Calculated properties

r2SCAN run on C1 N1 Si2 V4 (P-3m1) finished: DOS within ~0.2 eV of EF = 0.673 states/eV per atom, G_VRH = 113.5 GPa, VRH-averaged elastic modulus E = 290.6 GPa, elastic stiffness c11 = 313.5 GPa, elastic stiffness c12 = 137.9 GPa, elastic stiffness c13 = 185.4 GPa
r2SCAN run on Cu1 Ge1 La1 (P63/mmc) finished: DOS within ~0.2 eV of EF = 0.303 states/eV per atom
LDA run on VBAsO (P4/nmm) finished: DOS within ~0.2 eV of EF = 0.494 states/eV per atom, spin polarization near EF = 77.00 %, highest spin magnetic moment among all atomic sites = 2.181 μ_B
r2SCAN run on MnCo2Al (Fm-3m), +0.8% biaxial strain in the (110) plane finished: DOS within ~0.2 eV of EF = 0.544 states/eV per atom, average electron speed at the Fermi level = 1.789 10⁵ m/s, spin polarization near EF = 38.61 %, highest spin magnetic moment among all atomic sites = 2.794 μ_B
r2SCAN run on Co4 Ga1 Ni3 (I4/mmm), biaxially strained by +1% in the (001) plane finished: DOS within ~0.2 eV of EF = 0.840 states/eV per atom, spin polarization near EF = -65.47 %, highest spin magnetic moment among all atomic sites = 1.824 μ_B
r²SCAN+D3(BJ) run on Se1 Te2 (P-3m1) (remark: doubtful) finished: DOS within ~0.2 eV of EF = 0.240 states/eV per atom
HSE06 run on MgSc2Ir (P4/mmm), +1% biaxial strain in the (110) plane finished: DOS within ~0.2 eV of EF = 0.327 states/eV per atom, average electron speed at the Fermi level = 6.991 10⁵ m/s
PBEsol run on Ga2 Pd1 Pt3 Y2 (P3m1) finished: DOS within ~0.2 eV of EF = 0.499 states/eV per atom
r2SCAN run on K1 O2 Tm1 (R-3m) finished: DOS within ~0.2 eV of EF = 1.379 states/eV per atom, average electron speed at the Fermi level = 0.136 10⁵ m/s, spin polarization near EF = -100 %, highest spin magnetic moment among all atomic sites = 1.876 μ_B
rMS-RPBEl run on La4GeAsTe2 (P2/m) finished: DOS within ~0.2 eV of EF = 0.333 states/eV per atom
PBEsol run on Ag2 Bi2 S5 Se1 (Cm), P = 3 GPa (remark: doubtful: the average over energy may be far from the value at the Fermi level itself, and can even change the other way) finished: DOS within ~0.2 eV of EF = 0.422 states/eV per atom
r2SCAN run on Lu1 Mg2 O6 W1 (C2/m) finished: DOS within ~0.2 eV of EF = 0.448 states/eV per atom
r²SCAN+rVV10 run on Ni3 V1 Zr2 (R-3m) finished: DOS within ~0.2 eV of EF = 1.218 states/eV per atom
r2SCAN run on B3 N2 V1 Zr4 (R-3m), using the Zr4VC3N2 cell parameters finished: DOS within ~0.2 eV of EF = 0.244 states/eV per atom
r2SCAN run on Co2 Fe5 Pd1 (I-4m2), biaxially strained by +1% in the (001) plane finished: DOS within ~0.2 eV of EF = 0.697 states/eV per atom, spin polarization near EF = -65.10 %, highest spin magnetic moment among all atomic sites = 2.930 μ_B
SCAN run on Cu3 In3 Pd2 (P-62m) finished: DOS within ~0.2 eV of EF = 0.202 states/eV per atom
SCAN+rVV10 run on Al1 Au1 W2 (I4/mmm) finished: DOS within ~0.2 eV of EF = 0.552 states/eV per atom, average electron speed at the Fermi level = 4.784 10⁵ m/s
rVV10 run on Pd3 V1 (P63/mmc), biaxially strained by -0.75% in the (0001) plane finished: DOS within ~0.2 eV of EF = 0.809 states/eV per atom, spin polarization near EF = 54.96 %, highest spin magnetic moment among all atomic sites = 1.039 μ_B, E_MAE (easy axis > 0) = -0.072 meV atom⁻¹, magnetocrystalline anisotropy energy density (positive for an easy axis) = -0.768 MJ/m³, atomic orbital magnetic moment (most magnetic element) = 0.002 μ_B
HSE06 run on Au4 Cu3 (Immm) finished: DOS within ~0.2 eV of EF = 0.198 states/eV per atom
MGGAC run on Cu1 Mn1 Ti1 (P4/nmm) finished: DOS within ~0.2 eV of EF = 0.655 states/eV per atom
WC run on Mg2 O1 Sc6 (Fm-3m), P = 6 GPa finished: DOS within ~0.2 eV of EF = 1.032 states/eV per atom
r²SCAN+rVV10 run on Co4 In3 Mg1 (P4/mmm) finished: DOS within ~0.2 eV of EF = 0.454 states/eV per atom
PBEsol run on C1 Si7 (P-4m2), +3% strain along the [110] axis, no transverse cell relaxation finished: DOS within ~0.2 eV of EF = 0.054 states/eV per atom, E_strained − E_unstrained = 8.380 meV atom⁻¹, uniaxial stress σ (positive in tension) = 5.170 GPa
LDA run on C5 Si3 Ti1 W1 (P3m1) finished: DOS within ~0.2 eV of EF = 0.339 states/eV per atom